Q: What does optB88-vdW//rev-vdW-DF2 give for the reaction Rh(cod)(Cp)* → Rh(cyclo[CCHCHCHCH])(cod)* + H* on Rh(111) precovered with 7.6 CO per nm² (1.57 nm² cell, cod: 1,5-cyclooctadiene) (remark: the same calculation in rev-vdW-DF2 missed its lab check on clean surfaces' barriers; any barrier to entering the layer is left out)?
A: The energy of the transition state relative to the gas-phase reactant is -1.55 eV.

Q: What does RPBE//rev-vdW-DF2 give for the reaction Si2Cl6* → 2 SiCl3* on Si-terminated CoSi2(111) precovered with 0.7 iPr-dad per nm² (1.49 nm² cell, iPr-dad: 1,4-diisopropyl-1,4-diazabutadiene) (remark: only an estimate, as no saddle converged)?
A: The energy of the transition state relative to the gas-phase reactant is 2.66 eV.

Q: What does r2SCAN+rVV10//rev-vdW-DF2 give for the elementary step Ta(CH3)3Cl2* → Ta(CH3)3Cl* + Cl* on TaSi2(10-12) (Si termination) with CH3 pre-adsorbed at 6.5 per nm² (1.53 nm² cell) (remark: the same calculation in rev-vdW-DF2 missed its lab check on clean surfaces' barriers; the saddle has no imaginary mode on a rigid slab; the surface itself rearranges; the layer rearranges into a higher form than its reference, and a lower one may exist)?
A: The energy of the transition state relative to the gas-phase reactant is 1.37 eV.

Q: What does optB88-vdW//rev-vdW-DF2 give for the reaction AlH3(N(CH3)3)* → AlH2(N(CH3)3)* + H* on Al-terminated Al3Ti(110) precovered with 6.4 I per nm² (1.4 nm² cell) (remark: the same calculation in rev-vdW-DF2 missed its lab check on clean surfaces' barriers; the layer has a lower arrangement that the search missed; any barrier to entering the layer is left out)?
A: The energy of the transition state relative to the gas-phase reactant is -1.05 eV.

Q: What does RPBE//rev-vdW-DF2 give for the reaction TaF5* → TaF4* + F* on Al-terminated Al3Ta(110) precovered with 17.2 H per nm² (1.4 nm² cell) (remark: the surface itself rearranges; the search may have missed a lower arrangement of the layer; may include a further rebuilding of the surface; any barrier to entering the layer is left out)?
A: The energy of the transition state relative to the gas-phase reactant is 0.04 eV.

Q: What does RPBE//rev-vdW-DF2 give for the reaction Ni(CH2CHCH2)(Cp)* → Ni(CH2CHCH2)* + (Cp)* on Ni/Si-terminated NiSi(111) precovered with 4.3 I per nm² (1.16 nm² cell) (remark: the layer rearranges into a higher form than its reference, and a lower one may exist; any barrier to entering the layer is left out; DFT didn't follow the whole path)?
A: The energy of the transition state relative to the gas-phase reactant is 1.82 eV.

Task: estimate the r2SCAN+rVV10//rev-vdW-DF2 result for *HCOOH → *COOH + *H on CO*-precovered Ir(111), 7.8 CO* nm⁻² (1.03 nm² cell) (remark: the same calculation in rev-vdW-DF2 missed its lab check on clean surfaces' barriers; the layer rearranges into a higher form than its reference, and a lower one may exist; any barrier to entering the layer is left out; the saddle is mainly another motion than the bond's breaking).
Answer: energy of the transition state relative to the gas-phase reactant -0.03 eV

Task: estimate the r2SCAN+rVV10//rev-vdW-DF2 result for Ru(acac)3(ads) → Ru(CH3C(O)CHC(CH2)O)(acac)2(ads) + H(ads) on NH-precovered Ru(0001) (5.7 NH/nm²) (1.59 nm² cell, acac: acetylacetonate) (remark: the same calculation in rev-vdW-DF2 missed its lab check on clean surfaces' barriers; any barrier to entering the layer is left out).
Answer: energy of the transition state relative to the gas-phase reactant -2.56 eV

Task: estimate the optB88-vdW//rev-vdW-DF2 result for the transfer of one hydrogen atom from SiHCl3* to the surface, leaving SiCl3*, on Cl-modified CoSi(100) (Co/Si-terminated, 8.5 preadsorbed Cl/nm²) (1.17 nm² cell) (remark: the same calculation in rev-vdW-DF2 missed its lab check on clean surfaces' barriers; the layer rearranges into a higher form than its reference, and a lower one may exist; any barrier to entering the layer is left out).
Answer: energy of the transition state relative to the gas-phase reactant 2.00 eV

Q: What does r2SCAN+rVV10//rev-vdW-DF2 give for the reaction SiH3CH3* → CH3* + SiH3* on Si-terminated tetragonal MoSi2(112) precovered with 12.1 O per nm² (1.24 nm² cell) (remark: the same calculation in rev-vdW-DF2 missed its lab check on clean surfaces' barriers; the layer has a lower arrangement that the search missed; the surface itself rearranges; may include a further rebuilding of the surface; only an estimate, as no saddle converged)?
A: The energy of the transition state relative to the gas-phase reactant is 0.43 eV.

Q: What does RPBE//rev-vdW-DF2 give for CH3CH(CH3)CH3(ads) → CH3CH(CH2)CH3(ads) + H(ads) on Al/Cu-terminated θ-CuAl2(101)?
A: The energy of the transition state relative to the gas-phase reactant is 1.96 eV.

Q: What does RPBE//rev-vdW-DF2 give for the elementary step Nb(CH3)3Cl2* → Nb(CH3)3Cl* + Cl* on NbSi2(10-12) (Si termination) with N(CH3)2 pre-adsorbed at 3.3 per nm² (1.53 nm² cell) (remark: the surface itself rearranges; the search may have missed a lower arrangement of the layer)?
A: The energy of the transition state relative to the gas-phase reactant is 2.07 eV and the energy of the transition state less that on the clean surface, both relative to the gas is 1.47 eV.

Q: What does rev-vdW-DF2 give for the surface reaction RhCl(CO)2* → Rh(CO)2* + Cl* over MnP-structured RhSi(011), Si-terminated, axes b < a < c, with a preadsorbed I density of 7.6 per nm² (1.58 nm² cell) (remark: this method missed its lab check on clean surfaces' barriers; any barrier to entering the layer is left out; the saddle is mainly another motion than the bond's breaking)?
A: The energy of the transition state relative to the gas-phase reactant is -0.23 eV.

Q: What does RPBE//rev-vdW-DF2 give for the reaction AlH(CH3)2* → AlH(CH3)* + CH3* on Al-terminated RuAl(100) precovered with 13.0 F per nm² (1.07 nm² cell) (remark: the barrier may be too high, as the path starts above the reactants' lowest state; the saddle has no imaginary mode on a rigid slab; the surface itself rearranges; the layer rearranges into a higher form than its reference, and a lower one may exist; any barrier to entering the layer is left out; the saddle is mainly another motion than the bond's breaking)?
A: The energy of the transition state relative to the gas-phase reactant is 0.88 eV.

Task: estimate the optB88-vdW//rev-vdW-DF2 result for the reaction MoCl5* → MoCl4* + Cl* on Mo(321) precovered with 10.8 NH per nm² (1.11 nm² cell) (remark: the same calculation in rev-vdW-DF2 missed its lab check on clean surfaces' barriers; the saddle has no imaginary mode on a rigid slab; the layer rearranges into a higher form than its reference, and a lower one may exist).
Answer: energy of the transition state relative to the gas-phase reactant -3.38 eV

Q: What does RPBE//rev-vdW-DF2 give for the reaction Hf(CH3O)(MeCp)2(CH3)* → Hf(CH3O)(MeCp)2(CH2)* + H* on Si-terminated HfSi(210) (axes b < c < a)?
A: The energy of the transition state relative to the gas-phase reactant is 1.88 eV.